First-principles data

Task: estimate the HISS result for interstitial O near the interface of amorphous SiO2 on monolayer MoS2 (7.8 Å into the amorphous SiO2 from interface 2, bonded to 1 O + 1 Si at charge 0, bonded to 2 Si at charge -2) (remark: one site in one model; shallow levels aren't counted).
Answer: stable charge q (EF at the ML MoS2 VBM) 0.00 e and stable defect charge at EC − EF = 0 in 1L MoS2 -2 e